First-principles data

| Compound | Space group | Case | Functional | Result | observed |
|---|---|---|---|---|---|
| cubic Rh2Te | Fm-3m | - | DFT-PBEsol | formation energy -0.16 eV/atom | - |
| tetragonal Ge3SiS8 | P-4m2 | - | r²SCAN+rVV10 | formation energy -0.45 eV/atom | - |
| orthorhombic FeCoB2 | Pmmn | - | DFT-r2SCAN | net magnetic moment 0.54 μB/atom | - |
| cubic VRhGe | F-43m | temperature: 300, grain: 20 | r²SCAN+rVV10 | lattice thermal conductivity along c at 300 K by the Boltzmann equation in r2SCAN 29.79 W/(m K) | - |
| trigonal AuSb4Te7 | P-3m1 | - | r²SCAN+D4 | volume 31.2 Å³/atom | - |
| monoclinic Ba2CuTeO6 | C2/m | - | r²SCAN+U | formation energy -2.10 eV/atom | - |
| LiCoSiO4 | C2 | - | r²SCAN+U | largest atomic moment 2.92 μB; magnetisation 0.00 T | - |
| CuAu-type CuGaS2(113) surface | - | - | DFT-r2SCAN | surface energy 0.60 J/m2 | - |
| AlB2-type ScB2 | - | - | DFT-r2SCAN | density 3.67 g/cm³; energy above competing phases -465 meV/atom; cohesive energy 6.36 eV/atom; states at Fermi level 0.28 per eV per atom | density = 3.67 g/cm³ (hexagonal) |
| Ti2VMoC4 | R-3m | - | DFT-r2SCAN | formation energy -0.64 eV/atom | - |
| monoclinic CdV4O11(101) surface | C2/m | - | DFT-r2SCAN | surface energy 0.35 J/m2 | - |
| rhombohedral Fe5AlS8 | R-3m | - | DFT-r2SCAN | net magnetic moment 0.21 μB/atom | - |
| cubic CuHf4S8 | F-43m | - | r²SCAN+rVV10 | density 6.34 g/cm³; energy above competing phases 10 meV/atom; cohesive energy 5.93 eV/atom; states at Fermi level 0.24 per eV per atom | - |
| FeRhO3 | R3c | gap: own, wavelength: 589, thickness: 500 | r²SCAN+U | theoretical height of the onset of absorption above the band gap 0.05 eV; refractive index at 589 nm 3.75; birefringence at 589 nm 0.081 | - |
| MgPdCuBi | F-43m | - | DFT-r2SCAN | net magnetic moment 0.00 μB/atom | - |
| RbBaTiNbO6 | Imm2 | - | DFT-r2SCAN | volume 13.4 Å³/atom | - |
| tetragonal V2Mo3H(112) surface | I-4m2 | - | DFT-PBEsol | work function 4.13 eV | - |
| tetragonal AlTaO4 | I41md | - | DFT-HSE06 | theoretical band gap 4.35 eV | - |
| BaMg2Bi2 | P-3m1 | temperature: 300 | Boltzmann equation in r²SCAN+rVV10 | mean lattice thermal conductivity in r2SCAN with dispersion forces at 300 K 7.18 W/(m K); lattice thermal conductivity in its worst direction at 300 K by the Boltzmann equation in r2SCAN 6.76 W/(m K); ratio of the best direction's lattice thermal conductivity to the worst's at 300 K by the Boltzmann equation in r2SCAN 1.09; mean width of the phonons, as a share of their frequency, at 300 K by the Boltzmann equation in r2SCAN 0.70 %; share of the lattice thermal conductivity that is tunnelling between modes at 300 K by the Boltzmann equation in r2SCAN 1.00 % | - |
| ScAlTiO5 | Pnma | temperature: 300 | DFT-r2SCAN | lattice thermal conductivity along c at 300 K by the Boltzmann equation in r2SCAN 8.69 W/(m K) | - |
| Pd2Hg | P-3m1 | (11-22) surface | r²SCAN+rVV10 | surface energy 1.24 J/m2 | - |
| tetragonal Al2SbAs | I-42d | carriers: holes, per-atom: 0.05 | DFT-r2SCAN | superconducting temperature with 0.05 holes per atom in r2SCAN 0.2 K; superconducting temperature by anisotropic theory with 0.05 holes per atom in r2SCAN 0.2 K; electron-phonon coupling λ with 0.05 holes per atom in r2SCAN 0.34; logarithmic mean energy of the phonons that couple with 0.05 holes per atom in r2SCAN 17.0 meV | - |
| monoclinic Mg2GaSbN4 | Pc | temperature: 300 | DFT-r2SCAN | lattice thermal conductivity along c at 300 K by the Boltzmann equation in r2SCAN 51.04 W/(m K) | - |
| tetragonal Be7SiN6 | P-4m2 | - | DFT-r2SCAN | theoretical least direct gap 4.06 eV | - |